Q: What does r2SCAN+D3(BJ) give for beryllium (Be) (P6_3/mmc, hexagonal)?
A: The elastic constant C33 is 415.2 GPa, the elastic constant C44 is 180.2 GPa, the Poisson's ratio (Hill average) is 0.035, the longitudinal speed of sound in a polycrystal is 13.64 km/s, the transverse speed of sound in a polycrystal is 9.470 km/s and the elastic Debye temperature is 1552 K.
As measured, it has a C33 of 336.4 GPa (hcp, single crystal, 298 K), a C44 of 162.5 GPa (hcp, single crystal), a Poisson's ratio of 0.08 (I-70-A optical grade), a longitudinal speed of sound of 12.3 km/s, a transverse speed of sound of 8.88 km/s (isotropic) and a Debye temperature of 1440 K (hcp, low-temperature value).

Q: What does PBE+D3(BJ) give for MoSSe (P-3m1, trigonal)?
A: The elastic constant C33 is 48.84 GPa, the elastic constant C44 is 12.55 GPa and the Poisson's ratio (Hill average) is 0.251.